Computed values

Q: What does DFT (r2SCAN) give for La2PdAl7 (P-4m2)?
A: The L* value is 83, the redness (a*) is 1, the CIELAB b* (+ yellow, − blue) is 6 and the C*ab is 6.